Calculated properties

## hydroxylated monoclinic HfO2(001) surface (7.6 bridging OH/nm²), F atom (bonded to H, and to Hf of the surface; donating an H bond to O) of intact adsorbed HF, adsorption density 0.95 nm⁻²
HSE06 ΔSCF on r2SCAN+rVV10 geometries results
remark: its lab check passed, but had no case like this; at best metastable, as a reacted form is lower
core-level F 1s binding energy (from the vacuum level of the adsorbate-free surface, calibrated to one measured line): 691.29 eV